DFT results

reaction CCHCHC* → CHCHC* + C* on Mo/Si-terminated tetragonal MoSi2(110) / rev-vdW-DF2 (remark: not checked against measurements) / energy change of the surface reaction, each species adsorbed on its own 0.03 eV
reaction Ru(CO)2(g) + e⁻ → Ru(CO)⁺(g) + CO(g) + 2e⁻ / CCSD(T)//ωB97X-D3(BJ) (remark: not checked against measurements; a large triples correction) / minimum energy thermochemically required for the reaction at 0 K 9.43 eV
Pt (space group Fm-3m), cleavage through a sheet of Si on Pt sites in the (111) plane, 3.72 Si per nm² or 1 per 4 primitive cells of the plane, neutral cell, cut between atomic planes 2.27 Å apart / r²SCAN (remark: this method missed its lab check; a lower, probably false magnetic state was set aside) / E_seg per Si atom (bulk → relaxed cleavage surface, negative values weaken cohesion) -0.66 eV / relative shift of the relaxed separation work from the pure-crystal value -11.6 %
TiSi2 (space group Fddd), Ni in solid solution, rich conditions defined by equilibrium with the elemental solids or by vacancy formation energies falling to zero, other intermetallic or compound phases disregarded / r²SCAN (remark: this method missed its lab check; this route is in doubt) / activation energy for Ti-vacancy-mediated diffusion at equilibrium under Ti-rich conditions, referenced to the most stable site 9.70 eV / Si-rich equilibrium activation enthalpy of diffusion via V_Ti, with its most stable site as the zero of energy 6.48 eV
dissociation of adsorbed cyclo[CH2CH2CH2CH2CHCH] into cyclo[CH2CH2CH2CHCHCH]* and H* on Mo(321) / RPBE//rev-vdW-DF2 (remark: not checked against measurements) / energy change of the surface reaction, each species adsorbed on its own -0.71 eV
gas-phase reaction MoCl5 + cyclo[OSiH2OSiH2OSiH2] → Mo(OSiH2OSiH2OSiH2Cl)Cl4, second reactant: a molecular model of a siloxane ring of three Si; surface modeled: silica / ωB97M-V//ωB97X-D3(BJ) (remark: not checked against measurements; the new group bends back onto the metal, which a surface may not allow; the bond is only partly broken in the product) / enthalpy of reaction at 298 K -52.9 kJ/mol / Gibbs free energy of the products relative to the reactants at 100 °C and 1 bar 11.8 kJ/mol / Gibbs free energy of the products relative to the reactants at 200 °C and 1 bar 29.0 kJ/mol / Gibbs free energy of the products relative to the reactants at 300 °C and 1 bar 46.0 kJ/mol / Gibbs free energy of the products relative to the reactants at 400 °C and 1 bar 62.7 kJ/mol
gaseous SnMe3(OiPr)⁺, doublet, cation of: isopropoxotrimethyltin / ωB97X-D3(BJ) / tin–carbon distance (centre to ligand) 2.106 Å / Sn–O separation 2.194 Å / C–Sn–C valence angle 118 ° / min ∠C-Sn-O 96 ° / maximum C-Sn-O angle 101 °
gas-phase dissociative ionization e⁻ + MoPhF5 → MoPhF4⁺ (rearranged) + F + 2 e⁻ / PBE0-D3(BJ)//ωB97X-D3(BJ) (remark: not checked against measurements; a ground state's spin is unsure) / minimum energy thermochemically required for the reaction at 0 K 11.49 eV
4H-SiC, nitrogen-silicon pair (N_i–Si_C), 4H phase, q = +1, C lattice site with 4 C–Si distances of 1.88–1.90 Å / r²SCAN (remark: such values missed their lab check) / initial-state C 1s core-level binding-energy shift relative to the perfect crystal (single atom 3.3 Å from the defect center, highest value among 3 inequivalent sites at that distance) 0.58 eV / initial-state C 1s core-level binding energy shift relative to the pristine crystal for an atom 3.4 Å from the defect center 0.54 eV
gaseous SeH(SH), name: hydrido(sulfanyl)selenium / r²SCAN-D4//ωB97X-D3(BJ) (remark: not checked against measurements) / ionisation energy (vertical) 9.50 eV / adiabatic ionization potential 8.61 eV / adiabatic electron affinity Eea 1.08 eV / vertical detachment energy (VDE) of the anion 2.24 eV
gaseous IrCp(C2Me2)(CO)⁻, doublet, rearranged, anion of: (2-butyne)(carbonyl)(cyclopentadienyl)iridium / ωB97X-D3(BJ) / Hirshfeld charge on Ir 0.07 e / integrated spin density on the Ir atom (Hirshfeld partitioning) 0.58
Y-substituted wurtzite Al0.83Sc0.17N (8.33% cation-site substitution), stress-free, Al36Sc8Y4N48 SQS supercell, one configuration / r²SCAN+rVV10 / crystal volume per cation-sublattice site 22.95 Å³ / c-to-a ratio 1.551 / ū (cell-averaged internal parameter) 0.3912